Simulation summary

Calculations on SnAs4Se7 [P-3m1] with rev-vdW-DF2 yield a volume of 23.6 Å³ per atom.
With HSE06, we obtain for MgZnBiSbN4 [Pc] (under biaxial strain of +2% in the (001) plane, other dimensions fixed) an onset of strong absorption (10 per μm) of 2.379 eV, a reflectance at 589 nm of 28.41 %, a refractive index at 589 nm of 3.283, an extinction coefficient at 589 nm of 0.003, a refractive index at 193 nm of 2.082 and an extinction coefficient at 193 nm of 1.521.
Calculations on ZnRuPd6 [P4/mmm] with r²SCAN (remark: doubtful: the run may have ended in a false, metastable or unconverged electronic or spin state) yield a density of states within about 0.2 eV of the Fermi level of 1.176 states/eV per atom and a largest spin moment on one atom of 0.000 μB.
With r²SCAN+D3(BJ), we obtain for C2I4O2Pt2 [C2/c] (at p = 4 GPa) an electron effective mass of 0.98 electron masses.